DFT results

PBEsol+DMFT predicts that V2W (Fd-3m) (same cell size and shape as TaV2) has a maximum long-time d-shell magnetic moment in the paramagnetic phase of 0.102 Bohr magnetons, a largest instantaneous d-shell magnetic moment of 1.860 Bohr magnetons and a mass enhancement factor of 1.177.
PBEsol+DMFT gives HfN4TiZr2 (Pmmm) a maximum long-time d-shell magnetic moment in the paramagnetic phase of 0.169 Bohr magnetons, a largest instantaneous d-shell magnetic moment of 1.467 Bohr magnetons and a mass enhancement factor of 1.121.
PBEsol+DMFT predicts that HgMnSe2 (R-3m) has a maximum long-time d-shell magnetic moment in the paramagnetic phase of 3.239 Bohr magnetons and a largest instantaneous d-shell magnetic moment of 3.478 Bohr magnetons.
PBEsol+DMFT predicts that Ag3Ni2 (R-3m) (same cell size and shape as Pt2Ag3) has a maximum long-time d-shell magnetic moment in the paramagnetic phase of 0.633 Bohr magnetons, a largest instantaneous d-shell magnetic moment of 1.030 Bohr magnetons and a mass enhancement factor of 4.635.
PBEsol+DMFT gives Nb3Te2 (I4/mmm) (-2% equibiaxial strain in (001)) a maximum long-time d-shell magnetic moment in the paramagnetic phase of 0.094 Bohr magnetons, a largest instantaneous d-shell magnetic moment of 1.742 Bohr magnetons and a mass enhancement factor of 1.094.
PBEsol+DMFT predicts that LaCr2Si2C (P4/mmm) (-1% uniaxial strain along [001]) has a maximum long-time d-shell magnetic moment in the paramagnetic phase of 0.610 Bohr magnetons, a largest instantaneous d-shell magnetic moment of 1.987 Bohr magnetons and a mass enhancement factor of 1.629.
PBEsol+DMFT predicts that ordered Hf1.5Zr0.5Rh (P4/mmm) has a maximum long-time d-shell magnetic moment in the paramagnetic phase of 0.048 Bohr magnetons, a largest instantaneous d-shell magnetic moment of 1.227 Bohr magnetons and a mass enhancement factor of 1.027.
PBEsol+DMFT predicts that NbW3CN3 (Amm2) has a maximum long-time d-shell magnetic moment in the paramagnetic phase of 0.000 Bohr magnetons, a largest instantaneous d-shell magnetic moment of 1.599 Bohr magnetons and a mass enhancement factor of 1.010.